DFT results

When Pb3SnSeTe3 [P4/mmm] is calculated with LDA, the G_Hill is 30.28 GPa, the aggregate Young's modulus Y (VRH) is 75.90 GPa, the elastic tensor component C11 is 91.38 GPa, the elastic tensor component C12 is 57.89 GPa, the elastic tensor component C13 is 5.57 GPa and the elastic tensor component C33 is 140.9 GPa.
When HfNb2TaC4 [Pmm2] is calculated with PET-OMat-S (machine-learned potential), the G_Hill is 171.7 GPa, the aggregate Young's modulus Y (VRH) is 426.6 GPa, the VRH Poisson's ratio is 0.243, the polycrystalline longitudinal elastic wave velocity vl is 6.906 km/s, the polycrystalline transverse sound velocity is 4.026 km/s and the elastic-constant Debye temperature TD is 586.8 K.
We ran B3LYP on CsFeF6 [R-3m] and found that its G_Hill is 5.01 GPa, its aggregate Young's modulus Y (VRH) is 13.09 GPa, its elastic tensor component C11 is 19.38 GPa, its elastic tensor component C12 is 8.52 GPa, its elastic tensor component C13 is 5.51 GPa and its elastic tensor component C33 is 23.32 GPa.
When ordered HgS0.6Te0.4 [I-4m2] is calculated with GGA-PBEsol, the G_Hill is 13.91 GPa, the aggregate Young's modulus Y (VRH) is 38.29 GPa, the elastic tensor component C11 is 78.71 GPa, the elastic tensor component C12 is 33.56 GPa, the elastic tensor component C13 is 45.68 GPa and the elastic tensor component C33 is 57.98 GPa.
When Cd7SeTe6 [R3m] is calculated with PET-OMAD-S (machine-learned potential), the G_Hill is 13.62 GPa, the aggregate Young's modulus Y (VRH) is 36.79 GPa, the elastic tensor component C11 is 62.64 GPa, the elastic tensor component C12 is 31.30 GPa, the elastic tensor component C13 is 28.00 GPa and the elastic tensor component C33 is 67.83 GPa.
When ordered AlAs0.4Sb0.6 [I-4m2] is calculated with PET-OMAD-S (machine-learned potential), the G_Hill is 29.77 GPa, the aggregate Young's modulus Y (VRH) is 75.76 GPa, the elastic tensor component C11 is 100.0 GPa, the elastic tensor component C12 is 23.34 GPa, the elastic tensor component C13 is 42.78 GPa and the elastic tensor component C33 is 81.28 GPa.
When SrMg2In3Pd2 [Cm] is calculated with SevenNet-0 (machine-learned potential), the G_Hill is 14.73 GPa, the aggregate Young's modulus Y (VRH) is 40.49 GPa, the highest Γ-point phonon frequency of the simulation cell is 282.4 1/cm, the excess enthalpy over a mechanical mixture of Immm SrMg5Pd2 and Immm SrIn5Pd2 is -66.96 meV per atom, the VRH Poisson's ratio is 0.374 and the polycrystalline longitudinal elastic wave velocity vl is 3.452 km/s.
We ran PET-OMAD-S (machine-learned potential) on Ir3Si [I4/mcm] and found that its G_Hill is 131.4 GPa, its aggregate Young's modulus Y (VRH) is 344.8 GPa, its elastic tensor component C11 is 503.2 GPa, its elastic tensor component C12 is 194.5 GPa, its elastic tensor component C13 is 205.3 GPa and its elastic tensor component C33 is 533.6 GPa.
We ran Stillinger-Weber (force field) on ordered Hg0.8Zn0.2S0.4Se0.6 [Imm2] and found that its G_Hill is 22.37 GPa, its aggregate Young's modulus Y (VRH) is 59.81 GPa, its VRH Poisson's ratio is 0.337, its polycrystalline longitudinal elastic wave velocity vl is 3.476 km/s, its polycrystalline transverse sound velocity is 1.723 km/s and its elastic-constant Debye temperature TD is 194.9 K.
When SrPdCuZn [R3m] is calculated with PET-OMAD-S (machine-learned potential), the G_Hill is 23.64 GPa, the aggregate Young's modulus Y (VRH) is 61.85 GPa, the elastic tensor component C11 is 124.0 GPa, the elastic tensor component C12 is 56.17 GPa, the elastic tensor component C13 is 19.06 GPa and the elastic tensor component C33 is 75.51 GPa.
We ran GGA-PBEsol on ordered CdS0.25Se0.25Te0.5 [Cm] and found that its G_Hill is 14.64 GPa, its aggregate Young's modulus Y (VRH) is 39.80 GPa, its VRH Poisson's ratio is 0.359, its polycrystalline longitudinal elastic wave velocity vl is 3.439 km/s, its polycrystalline transverse sound velocity is 1.614 km/s and its elastic-constant Debye temperature TD is 173.8 K.
We ran PET-MAD-S 1.6 (machine-learned potential) on NaLiSn2Br6 [R3] and found that its G_Hill is 3.41 GPa, its aggregate Young's modulus Y (VRH) is 8.61 GPa, its elastic tensor component C11 is 15.09 GPa, its elastic tensor component C12 is 7.53 GPa, its elastic tensor component C13 is 2.90 GPa and its elastic tensor component C33 is 6.11 GPa.
We ran MACE-MPA-0 (machine-learned potential) on ScTiPd4Al2 [P4/mmm] and found that its G_Hill is 22.59 GPa, its aggregate Young's modulus Y (VRH) is 64.04 GPa, its elastic tensor component C11 is 194.4 GPa, its elastic tensor component C12 is 74.74 GPa, its elastic tensor component C13 is 127.7 GPa and its elastic tensor component C33 is 128.5 GPa.
When Sc2HfWO [P4/mmm] is calculated with CHGNet 0.3.0 (machine-learned potential), the G_Hill is 25.59 GPa, the aggregate Young's modulus Y (VRH) is 71.66 GPa, the elastic tensor component C11 is 167.9 GPa, the elastic tensor component C12 is 74.54 GPa, the elastic tensor component C13 is 113.9 GPa and the elastic tensor component C33 is 138.4 GPa.
When InGa5As3Sb3 [P3m1] is calculated with PET-MAD-S 1.6 (machine-learned potential), the G_Hill is 32.33 GPa, the aggregate Young's modulus Y (VRH) is 81.04 GPa, the elastic tensor component C11 is 101.9 GPa, the elastic tensor component C12 is 33.86 GPa, the elastic tensor component C13 is 26.85 GPa and the elastic tensor component C33 is 114.0 GPa.
We ran PET-MAD-S 1.6 (machine-learned potential) on YAgSSe [Cmm2] and found that its G_Hill is 28.56 GPa, its aggregate Young's modulus Y (VRH) is 74.29 GPa, its energy relative to the P21 phase is -0.87 meV per atom, its VRH Poisson's ratio is 0.301, its polycrystalline longitudinal elastic wave velocity vl is 4.263 km/s and its polycrystalline transverse sound velocity is 2.276 km/s.
When Al3P2As [C222] is calculated with PET-OMAD-S (machine-learned potential), the G_Hill is 40.03 GPa, the aggregate Young's modulus Y (VRH) is 102.5 GPa, the VRH Poisson's ratio is 0.280, the Vickers hardness (empirical model) is 6.044 GPa, the polycrystalline longitudinal elastic wave velocity vl is 6.794 km/s and the polycrystalline transverse sound velocity is 3.754 km/s.
When CsSiH3 [P21/m] is calculated with LDA, the G_Hill is 6.08 GPa, the aggregate Young's modulus Y (VRH) is 16.05 GPa, the VRH Poisson's ratio is 0.319, the polycrystalline longitudinal elastic wave velocity vl is 2.773 km/s and the polycrystalline transverse sound velocity is 1.429 km/s.
We ran SevenNet-0 (machine-learned potential) on InB3P3Sb [P3m1] and found that its G_Hill is 29.68 GPa, its aggregate Young's modulus Y (VRH) is 79.68 GPa, its elastic tensor component C11 is 131.2 GPa, its elastic tensor component C12 is 77.75 GPa, its elastic tensor component C13 is 44.71 GPa and its elastic tensor component C33 is 162.0 GPa.
When SrCaPt2Al [Imm2] is calculated with PET-MAD-S 1.6 (machine-learned potential), the G_Hill is 36.35 GPa, the aggregate Young's modulus Y (VRH) is 92.39 GPa, the VRH Poisson's ratio is 0.271, the polycrystalline longitudinal elastic wave velocity vl is 3.803 km/s, the polycrystalline transverse sound velocity is 2.132 km/s and the elastic-constant Debye temperature TD is 249.8 K.
When CdHg2In3Sb3S3 [Cm] is calculated with PET-OMAD-S+D3(BJ) (machine-learned potential), the G_Hill is 14.93 GPa, the aggregate Young's modulus Y (VRH) is 40.64 GPa, the highest Γ-point phonon frequency of the simulation cell is 294.6 1/cm, the excess enthalpy over a mechanical mixture of R3m CdInSbS and R3m HgInSbS is -0.169 meV per atom, the VRH Poisson's ratio is 0.361 and the polycrystalline longitudinal elastic wave velocity vl is 3.301 km/s.
When Na2LaBiTe3S [Pm] is calculated with GGA-PBEsol, the G_Hill is 15.74 GPa, the aggregate Young's modulus Y (VRH) is 40.11 GPa, the highest Γ-point phonon frequency of the simulation cell is 210.2 1/cm, the excess enthalpy over a mechanical mixture of P2/m Na2LaBiTe4 and P2/m Na2LaBiS4 is 4.925 meV per atom, the VRH Poisson's ratio is 0.275 and the polycrystalline longitudinal elastic wave velocity vl is 3.043 km/s.
We ran EAM (force field) on Pt2AgCu5 [P4/mmm] and found that its G_Hill is 39.74 GPa, its aggregate Young's modulus Y (VRH) is 108.6 GPa, its elastic tensor component C11 is 165.4 GPa, its elastic tensor component C12 is 109.9 GPa, its elastic tensor component C13 is 127.4 GPa and its elastic tensor component C33 is 156.2 GPa.
We ran MACE-MPA-0 (machine-learned potential) on AgAl7 [P2/m] and found that its G_Hill is 23.59 GPa, its aggregate Young's modulus Y (VRH) is 64.59 GPa, its VRH Poisson's ratio is 0.369, its polycrystalline longitudinal elastic wave velocity vl is 5.525 km/s, its polycrystalline transverse sound velocity is 2.519 km/s and its elastic-constant Debye temperature TD is 331.6 K.